Simulation summary

Compound & Space group & Functional & Calculated bandgap energy [eV] \\
\hline
rhombohedral AgBr3 & R-3m, #166 & r2SCANh & 1.22 \\